LiInGeO4 (Pnma) by r2SCAN meta-GGA -> second-order elastic constant C44 46.8 GPa, second-order elastic constant C55 54.6 GPa, second-order elastic constant C66 54.3 GPa
V7B4C4 (Immm) by r2SCAN meta-GGA -> atomic volume 8.7 Å³/atom
BiRe2O6 (C2/c) by r2SCAN meta-GGA -> real relative permittivity (n² − k²) at 633 nm 1.2, imaginary permittivity ε″ at 633 nm 5.4
Na3GdI3Br3 (R3) by HSE06 hybrid DFT -> computed VBM–CBM gap 4.22 eV
C7H6BFO3 (P-1) by r2SCAN+rVV10 -> C 2p electron count per atom (filled states) 2.7, mean energy of the filled carbon 2p states measured from the valence band edge -4.39 eV, H 1s electron count per atom (filled states) 0.6, mean energy of the filled hydrogen 1s states measured from the valence band edge -5.64 eV, B 2p electron count per atom (filled states) 1.3, mean energy of the filled boron 2p states measured from the valence band edge -4.34 eV
Sr4AgTi3O12 (Im-3m) by r2SCAN meta-GGA -> distance between the nearest titanium and oxygen atoms 1.91 angstrom, distance between the nearest silver and oxygen atoms 2.03 angstrom, distance between the nearest strontium and oxygen atoms 2.78 angstrom
K3TaO4 (Fmm2) by r2SCAN meta-GGA -> computed VBM–CBM gap 4.66 eV
YPtZn3 (P21/m) by r2SCAN meta-GGA -> reflectivity for light of wavelength 450 nm 56 %, reflectivity for light of wavelength 550 nm 63 %, reflectivity for light of wavelength 633 nm 65 %, reflectivity for light of wavelength 650 nm 65 %
Sr2MgAg3Sb4 (P-4m2) by r2SCAN+rVV10 -> plasma energy ħω_p 4.32 eV, square root of the mean-square Fermi velocity 12.4 ×10⁵ m/s, ρ_0 × λ 36.5 ×10⁻¹⁶ Ω m², smallest intraband plasma frequency 0.38 eV, ω_p,max 5.28 eV, resistivity–mean free path product along the best axis 24.6 ×10⁻¹⁶ Ω m²
HfZrFeSi2 (C2/m) by r2SCAN meta-GGA -> principal EFG component V_zz at the Hf site 9.94 ×10²¹ V/m², EFG asymmetry parameter η at the Hf site 0.74, magnitude of e²qQ/h at the Hf site 810 MHz, highest-frequency Hf NQR line 163 MHz, principal EFG component V_zz at the Zr site -3.03 ×10²¹ V/m², EFG asymmetry parameter η at the Zr site 0.70
AcCoAsO6 (C2) by r2SCAN+U -> distance between the nearest arsenic and oxygen atoms 1.82 angstrom, distance between the nearest cobalt and oxygen atoms 1.84 angstrom, distance between the nearest actinium and oxygen atoms 2.51 angstrom
La2GeSi3 (Imm2) by r2SCAN meta-GGA -> plasma energy ħω_p 4.78 eV, square root of the mean-square Fermi velocity 6.49 ×10⁵ m/s, ρ_0 × λ 15.0 ×10⁻¹⁶ Ω m², smallest intraband plasma frequency 4.60 eV, ω_p,max 4.89 eV, resistivity–mean free path product along the best axis 14.3 ×10⁻¹⁶ Ω m²